First-principles data

At the ωB97X-D3(BJ) level, the transition state of the gas-phase ligand exchange Pt(MeCp)(CH3)3 + TiCl4 → Pt(MeCp)(CH3)2Cl + Ti(CH3)Cl3 (singlet PES) shows a Pt-C distance (breaking bond) of 2.86 Å, a Pt-C Mayer bond order (breaking bond) of 0.14, a Ti-Cl distance (breaking bond) of 2.35 Å, a Ti-Cl Mayer bond order (breaking bond) of 0.82, a Pt-Cl distance (forming bond) of 2.76 Å and a Pt-Cl Mayer bond order (forming bond) of 0.29.